PET-OMat-S (machine-learned potential) run on CoNiGeSi (Pmm2), (010)-plane biaxial strain: -2.4% (remark: doubtful: it relaxed to a cell whose proportions differ from the given one's by over 8%) finished: volume = 12.1 Å³/atom
MACE-MPA-0 (machine-learned potential) run on LaScO3 (P2/m) (remark: without LO-TO splitting) finished: highest zone-center phonon frequency = 551 cm-1
GGA-PBE run on TiCoMoAl (F-43m) finished: density of states within about 0.2 eV of the Fermi level = 1.094 states/eV per atom, spin polarisation near the Fermi level = -11.20 %, largest spin moment on one atom = 1.367 μB, Drude plasma energy (mean over directions) = 3.947 eV, resistivity times mean free path, ρλ (mean over directions) = 9.551 10⁻¹⁶ Ω m²
LDA run on MnRh3B2C2 (P-6m2) finished: lattice constant a = 3.166 Å, lattice constant c = 8.575 Å, density = 9.131 g/cm³, mean distance to the nearest neighbour = 1.964 Å, shortest distance from C to its first shell of neighbours = 1.537 Å, longest distance from C to its first shell of neighbours = 1.537 Å
rSCAN run on PtSSe, sheet finished: computed band gap = 1.72 eV
GGA-PBEsol run on SrPbSe2 (R-3m) finished: hole mass (harmonic mean over directions) = 0.317 m_e, shear modulus (Hill average) = 27.67 GPa, Young's modulus (Hill average) = 69.93 GPa, elastic constant C11 = 82.85 GPa, elastic constant C12 = 25.11 GPa
GGA-PBE run on Ta2GaC MAX phase (remark: doubtful) finished: lattice constant c = 13.67 Å; vs expt.: c = 13.57 Å (X-ray diffraction)
GGA-PBEsol run on Mg4ZnO5 (I4/mmm) finished: computed band gap = 2.51 eV